Calculated properties

MoNi8V (P4/m, no. 83), uniaxial strain ε = -1.6% along [100]; DFT (PBEsol); density of states within about 0.2 eV of the Fermi level: 1.188 states/eV per atom; energy relative to the unstrained cell: 1.731 meV/atom; uniaxial stress, positive in tension: -2.919 GPa
C12H11Cl3CoN6 (P-1, no. 2), P = 2 GPa; SCAN0; largest spin moment on one atom: 2.687 μB
AlCo3Ti2 (R-3m, no. 166); BEEF-vdW; volume: 13 Å³/atom
silicon diselenide (I-42d, no. 122); SCAN0; calculated band gap: 4.0 eV; vs expt.: SiSe2 (phase not stated): band gap 2.4 eV
orthorhombic yttrium chromite, uniaxial strain ε = +0.8% along [100]; r2SCAN meta-GGA (remark: not the ground state); volume: 11 Å³/atom
IrRbS2 (P63/mmc, no. 194); SCAN; volume: 21 Å³/atom
AlBGa4P4Sb2 (Cm, no. 8), cell parameters taken from Ga4AlBAs4Sb2; DFT (PBEsol); mean electron effective mass: 0.07 m_e
ordered Sn0.625Ge0.375O (P4mm, no. 99); DFT-LDA (remark: doubtful: the gap is so narrow that the bands may be inverted); mean electron effective mass: 0.25 m_e
ordered InP0.25Sb0.75 (R3m, no. 160); HSE06 hybrid DFT (remark: doubtful: it includes the strain energy of another functional's geometry); formation energy: -0.2 eV/atom
Mn2Pt10AsP (I4/mmm), spins ferromagnetic; TPSS (remark: doubtful: it includes the strain energy of another functional's geometry); formation energy: -0.3 eV/atom
Al3Au2Pt (P4/mmm, no. 123); DFT (PBEsol); density of states within about 0.2 eV of the Fermi level: 0.273 states/eV per atom
Bi2In3P (P4/mmm, no. 123); DFT-LDA (remark: doubtful: it includes the strain energy of another functional's geometry); formation energy: 0.1 eV/atom